DFT results

crystal; system; method; remark; result
Ba-substituted polar orthorhombic HfO₂ with Ba on 3.12% of cation sites and 1.56% of the O sites vacant to compensate it; epitaxial constraint: polar phase (111), biaxial strain 0%, orientation of lowest energy for this phase, 1 SQS, Hf₃₁BaO₆₃; r2SCAN; not checked against measurements; "shortest axis of the pseudocubic unit cell 5.034 Å; pseudocubic lattice parameter bpc, with apc ≤ bpc ≤ cpc 5.084 Å; maximum pseudocubic lattice parameter 5.268 Å"
clean Mo(110); "reaction Cl* + SiMe3* → SiMe3Cl (ligand's removal by a reducing agent's fragment; following SiMe3Cl → SiMe3* + Cl*; the grafted Si is bonded to three Mo of the surface), periodic surface cell, 1.12 nm²"; r²SCAN+rVV10; -; "transition-state interatomic distance of the C–Mo bond broken in the reaction, larger of two values 4.66 Å; lower bound on ν_imag at the transition state 162 1/cm"